Computed values

Crystal  Symmetry  System  Functional  Result
TiSiGe  Fdd2  +2% uniaxial strain along [100]  MACE-MPA-0 (machine-learned potential)  ΔE vs. the undeformed cell 3.943 meV/atom; longitudinal stress in uniaxial tension (+) or compression (−) 4.098 GPa
CSe2 (carbon diselenide)  Pa-3  -  HSE06+D3  total-energy difference E − E_P42/mnm -9.27 meV/atom
In2BSbAs2  Imm2  +0.5% uniaxial strain along [100]  mBEEF  computed VBM–CBM gap 0.00 eV
RhNiTe  F-43m  -  SOGGA  ΔEf -0.01 eV atom⁻¹
VAg3  Pm-3m  -  r2SCAN+rVV10  magnetization M 0.94 μB/atom
Cu2Ba4S5O  C2/m  -  DFT (PBEsol)  mean atomic volume 24.1 Å^3/atom
SnCu3Pd4  I4/mmm  -  DFT (r2SCAN)  density 10.66 g/cm^3; nearest-neighbor distance averaged over all atoms 2.619 Å; lattice parameter a 4.421 Å; cell length c 11.71 Å; mean bond length between the Sn site and its 14 nearest neighbours 2.849 Å
AlAgHBr3  P1  -  SCAN+rVV10  average electron effective mass 1.20 m0